At the ωB97M-V//ωB97X-D3(BJ) level, the gas-phase dissociative electron attachment e⁻ + HfCpH2 → HfCpH⁻ + H (remark: not checked against measurements) shows a thermochemical threshold Eth(0 K) of 2.80 eV.

At the rev-vdW-DF2//r2SCAN+rVV10 level, the reaction [C2H6N]* + Mo(PhEt)2 → [C2H6N]Mo(PhEt)* + PhEt (Mo(PhEt)2 = bis(ethylbenzene)molybdenum) at a full inhibitor layer of bis(dimethylamino)dimethylsilane (bound by SiMe2(NMe2)2 → SiC4H12N* + C2H6N*; 1.1 per nm²) on bare TiN(100) (1.78 nm² cell) (remark: not checked against measurements; from a constrained structure, not a true saddle; the true top may be higher) shows an Ea from the adsorbed state of 2.15 eV.

According to ωB97X-D3(BJ), the transition state of the gas-phase reaction Ru(EtCp)(dmpd) + SiH(NH2)3 → RuH(dmpd) + Si(NH2)3(cyclo[C(CH2CH3)CHCHCHCH]) (singlet path; second reactant: a molecular model of a hydride on nitride; surface modeled: silicon nitride; dmpd: 2,4-dimethylpentadienyl) (remark: another of the model's groups binds in the highest saddle, which may lie too low) has an absolute value of the imaginary frequency of 234 cm-1, a Ru–Si bond length (additional bond between the reactants) of 2.57 Å, a Mayer bond order of the additional Ru–Si bond between the two reactants of 0.34, a Ru–N bond length (additional bond between the reactants) of 2.16 Å, a Mayer bond order of the additional Ru–N bond between the two reactants of 0.40 and a sum of Hirshfeld charges on the atoms of the first reactant of -0.04 e.

According to r2SCAN+rVV10, the reaction P-O + H2O → P-OH + H-O of one molecule with one P-O bond in amorphous phosphosilicate with a 1:8 phosphorus-to-silicon atom ratio (represented by Si32P4O74) (P–O scission at a site chosen as representative, 1.54 Å bond, target P bound to 4 O, leaving-group O shared by 1 P and 1 Si with a bridging angle of 157°) (remark: this method missed its lab check on reaction energies; the glass is a bond-switching model) has a reaction free energy (25 °C, 1 bar of each gas) of 1.08 eV, a reaction free energy (400 °C, 1 bar of each gas) of 1.73 eV and a reaction free energy (900 °C, 1 bar of each gas) of 2.55 eV.

At the PBE0-D3(BJ) level, gaseous [SrBr2]2 shows a molecular dipole moment of 12.51 D, a highest occupied molecular orbital (HOMO) energy of -6.88 eV, a calculated ΔE_HOMO-LUMO of 4.64 eV, a vibrational zero-point energy of 8.1 kJ/mol, a S°(298 K) of 474 J/(mol K) and an ω of the strongest IR band (harmonic) of 179 cm-1.

At the r2SCAN level, a threefold-coordinated Si with two O and one Si neighbours and an unpaired dangling bond, near the SiO2/Si(001) interface (model 2) (0.9 Å into the amorphous SiO2 from interface 1, total charge +1, reaction: Si-H + H on an anion → bare Si + H2) (remark: one path at one site in one model; the bonds that change differ from those named; the reactants have a lower arrangement; the same calculation in HSE06 missed its lab check) shows an initial-state energy relative to the isolated neutral dangling bond, gas-phase H2 and a hole at the Si valence-band maximum of -0.19 eV.

At the HSE06 on r2SCAN geometries level, a Zn atom (neighbours O at 1.90, 2.01 and 2.04 Å; H at 1.63 Å; nearest metal Zn at 2.68 Å; 1.63 Å from the defect) at an O vacancy holding one H (charge 0; as H on metal; the missing O was bonded to 1 In, 1 Ga and 2 Zn; nearest metals Zn at 1.7 Å, In at 2.1 Å, Ga at 2.3 Å, Zn at 2.4 Å and In at 3.4 Å) in amorphous InGaZnO4 generated with a cooling rate of 270 K/ps (remark: a learned potential made the glass; it may ionize in a larger cell; this form is never the stable one in HSE06) shows a site-projected s spin magnetisation (PAW sphere) of 0.021 electrons, a p-electron spin moment of the atom within its PAW sphere of 0.019 electrons and a d component of the site-projected spin magnetisation (PAW sphere) of 0.008 electrons.

At the PBEsol level, a suspended (110)-oriented film, 1.8 nm in thickness, of CoAl (Pm-3m, No. 221) (d = 9 ML, current parallel to [001], T = 300 K) (remark: not checked against measurements) shows a ballistic Landauer conductance per unit width at μ − EF = -0.2 eV of 14.9 G₀/nm, a ballistic Landauer conductance per unit width at μ − EF = -0.1 eV of 14.0 G₀/nm, a ballistic Landauer conductance per unit width at μ − EF = +0.1 eV of 14.0 G₀/nm and a ballistic Landauer conductance per unit width at μ − EF = +0.2 eV of 15.2 G₀/nm.

According to rev-vdW-DF2//r2SCAN+rVV10, tetrakis(dimethylamido)hafnium adsorbed on a full inhibitor layer of CF3COOH (bound by CF3COOH + OH* → C2O2F3* + H2O; 3.4 per nm²), less one molecule per cell, on amorphous SiO2 with 4.1 OH per nm² (1.45 nm² cell) (remark: not checked against measurements; one patch of a glass that a learned potential made; the slab has a lower form) has a non-dissociative adsorption energy (negative if bound) of -0.59 eV.

According to ωB97M-V//r2SCAN+rVV10, the reaction N-H* + MoO2Br2 → N-MoOBr2(OH)* on AlN(0001), with NH2 on three in four of the top Al atoms and NH3 on the rest (1.00 nm² cell) (remark: not checked against measurements; other bonds change too; the polar slab has an unscreened field) has a reaction energy from the separated reactants to the adsorbed products, with the surface annealed of -1.02 eV.

According to r2SCAN + Landauer transport, the stack of hcp rhenium (0001) topped by bcc molybdenum (110) (stack given from the bottom upwards, 15:14 matched surface cells, coherency strain up to 0.7%, azimuthal misorientation 11° between successive crystals' close-packed rows) (remark: this method missed its lab check; an idealized interface) has an areal resistance of 0.810 fΩ m², a mean electron reflection probability for incidence from the lower Re of 58.2 %, a mean electron reflectivity seen from the upper Mo of 45.0 % and a ballistic Landauer conductance per unit area of 0.6370 ×10¹⁵ S/m².

According to ωB97X-D3(BJ), gaseous Ni(NMe2)2⁺ (doublet, cation of: bis(dimethylamido)nickel) (remark: a ground state's spin is unsure) has a net atomic charge of nickel in the Hirshfeld scheme of 0.36 e, a Hirshfeld charge of the most electron-rich dimethylamido ligand of 0.28 e, a most positive Hirshfeld fragment charge of a dimethylamido (NMe2) ligand of 0.36 e, a Hirshfeld Nα − Nβ for the Ni atom of 1.07, a minimum Hirshfeld spin population on a single dimethylamido ligand of -0.83 and a highest sum of Hirshfeld atomic spin populations over one dimethylamido ligand of 0.76.

According to HSE06 on r2SCAN+rVV10 geometries, (Be + Sb)-doped rutile TiO2 (8-f.u. cell, Ti sites substituted with 1 Be and 2 Sb) (most favorable arrangement found, P1 symmetry, no external stress) (remark: not checked against measurements; the rutile cell is partly reconstructed) has a calculated band gap Eg of 3.54 eV.

At the r2SCAN+rVV10 level, a shorted capacitor of tetragonal (P4mm) PbTiO3 (001) between Rh(001) electrodes (17 cation planes thick, ending in TiO2, fcc Rh strained to fit the film, abrupt single-domain model, planes counted from the interface that the polarization points away from) (remark: not checked against measurements) shows an out-of-plane component of the cation–anion relative polar displacement for cation layer 7 of 0.27 Å, an out-of-plane component of the cation–anion relative polar displacement for cation layer 8 of 0.35 Å, an out-of-plane component of the cation–anion relative polar displacement for cation layer 9 of 0.27 Å, an out-of-plane component of the cation–anion relative polar displacement for cation layer 10 of 0.35 Å, an out-of-plane component of the cation–anion relative polar displacement for cation layer 11 of 0.27 Å and an out-of-plane component of the cation–anion relative polar displacement for cation layer 12 of 0.35 Å.

According to HSE06, F on the O site next to a F interstitial defect in bixbyite In2O3 (Ia-3, No. 206) (charge +1, spin 1/2, about C1 symmetry, nucleus: F with 3 In at 2.12 to 2.28 Å and 1 F at 2.41 Å, part of the defect, 4.31 Å from the atom with the most spin) has a Voronoi spin population of the atom of 0.000 electrons.

At the r2SCAN+rVV10//rev-vdW-DF2 level, the reaction Ir(hfac)(CO)2* + O* → Ir(CF3C(O)CC(CF3)O)(CO)2* + OH* on Ir(211) (hfac: hexafluoroacetylacetonate) (remark: this method puts whole depositions too far uphill) shows a surface reaction energy ΔE, each adsorbate in its own cell of 0.13 eV.

According to r2SCAN, O on the P site in zinc-blende AlP (F-43m, No. 216) (remark: this charge state isn't settled) has a net atomic charge of O from Bader analysis, defect charge state +1 of -1.76 e and a net atomic charge of O from Bader analysis, defect charge state -1 of -1.82 e.

According to r2SCAN+rVV10//rev-vdW-DF2, atomic O adlayer on Si-terminated NbSi2(10-12) (slab cell with a surface area of 1.53 nm²) (remark: not checked against measurements; the surface itself rearranges) has an average formation energy per adsorbate at a coverage of 2.0 nm⁻², relative to gas-phase O2 of -3.92 eV, an average formation energy per adsorbate at a coverage of 5.9 nm⁻², relative to gas-phase O2 of -3.91 eV, an average formation energy per adsorbate at a coverage of 7.8 nm⁻², relative to gas-phase O2 of -3.90 eV, an average formation energy per adsorbate at a coverage of 11.7 nm⁻², relative to gas-phase O2 of -3.91 eV, an average formation energy per adsorbate at a coverage of 13.7 nm⁻², relative to gas-phase O2 of -3.91 eV and an average formation energy per adsorbate at a coverage of 15.6 nm⁻², relative to gas-phase O2 of -3.89 eV.

According to PBEsol, RP Sr2TiO4 (monodomain I4/mmm phase under (001) epitaxial strain of 0%, referred to ideal Ruddlesden-Popper axes a ≤ b, fixed-strain response at 0 K) (remark: the same calculation in r2SCAN+rVV10 missed its lab check) has an orientationally averaged static dielectric constant of 65.0, a static out-of-plane permittivity of 19.9, a total (electronic + ionic) dielectric constant along a of 87.5, a static permittivity in the b direction of 87.5 and a static k value in the c direction of 19.9.

According to RPBE//rev-vdW-DF2, Me-amd adsorbed on Al/Ni-terminated NiAl(110) precovered with 4.9 CN per nm² (1.64 nm² cell, Me-amd: N,N'-dimethylacetamidinate) (remark: the same calculation in rev-vdW-DF2 missed its lab check on clean surfaces; the clean surface's cell may differ in width) has a shift in adsorption energy vs. the clean surface (positive if weaker) of -0.22 eV.

At the rev-vdW-DF2 level, an adlayer of NH on Al-terminated RuAl(100) (1.07 nm² cell) (remark: not checked against measurements) shows an average formation energy per adsorbate at a coverage of 0.9 nm⁻², relative to gas-phase NH3 and H2 of -0.24 eV, an average formation energy per adsorbate at a coverage of 3.7 nm⁻², relative to gas-phase NH3 and H2 of -0.44 eV, an average formation energy per adsorbate at a coverage of 5.6 nm⁻², relative to gas-phase NH3 and H2 of -0.45 eV, an average formation energy per adsorbate at a coverage of 7.4 nm⁻², relative to gas-phase NH3 and H2 of -0.41 eV, an average formation energy per adsorbate at a coverage of 9.3 nm⁻², relative to gas-phase NH3 and H2 of -0.39 eV and an average formation energy per adsorbate at a coverage of 11.2 nm⁻², relative to gas-phase NH3 and H2 of -0.40 eV.

At the scalar-relativistic r2SCAN level, a single gas-phase pair of neutral H and Ar atoms (zero of energy at infinitely separated atoms, lowest electronic state obtained) (remark: not checked against measurements) shows a potential energy of interaction with the atoms 0.6 Å apart of 40.05 eV, a potential energy of interaction with the atoms 0.7 Å apart of 23.86 eV, a potential energy of interaction with the atoms 0.8 Å apart of 14.87 eV, a potential energy of interaction with the atoms 0.9 Å apart of 9.752 eV, a potential energy of interaction with the atoms 1 Å apart of 6.706 eV and a potential energy of interaction with the atoms 1.1 Å apart of 4.812 eV.

According to transition-state theory on r2SCAN+rVV10, the reaction Ru(EtCp)2 → C14H17Ru* + H* (by C-H scission; Ru(EtCp)2 = bis(ethylcyclopentadienyl)ruthenium) at a full inhibitor layer of isopropanol (bound by iPrOH → C3H7O* + ½ H2; 3.8 per nm²), less one molecule per cell, on clean Ru(0001) (10 Pa gas pressure, 1.57 nm² cell) (remark: not checked against measurements; a lower path may exist; assumes that the H is carried off; the inhibitors move aside, over an unknown barrier; the top may be a constrained point on the way into the layer; with estimated vibrations) has a log10 of the net turnover frequency in s⁻¹ at 150 °C, neglecting competing reactions of -5.1, a log10 of the net turnover frequency in s⁻¹ at 250 °C, neglecting competing reactions of -4.4 and a log10 of the net turnover frequency in s⁻¹ at 350 °C, neglecting competing reactions of -3.9.

At the PBE0-D3(BJ)//ωB97X-D3(BJ) level, the gas-phase reaction e + Ta(OH) → OH⁺ + Ta + 2e (remark: not checked against measurements; includes a large, rough spin-orbit shift; an atom's spin-orbit lowering may be too small) shows a thermochemical threshold Eth(0 K) of 17.66 eV.